{"formula": "Y2TeS", "sg": "No. 160", "xc": "GGA-PBEsol", "incompressibility [GPa]": 83}
{"formula": "ZnZr5", "sg": "No. 189", "xc": "GGA-PBEsol", "c33 [GPa]": 171.5, "c44 [GPa]": 38.19, "Poisson's ratio (Hill)": 0.310, "polycrystalline P-wave velocity [km s⁻¹]": 4.726, "transverse wave speed cT in a polycrystalline solid [km s⁻¹]": 2.480, "Debye temperature ΘD from the average sound velocity [K]": 299.6}
{"formula": "Al4MgAgLa", "sg": "No. 123", "xc": "LDA", "electronic DOS in a window of about ±0.2 eV centered on the Fermi energy [states/eV per atom]": 0.373}
{"formula": "CuV3Ti2", "sg": "No. 166", "xc": "HSE", "calculated bandgap [eV]": 0.00}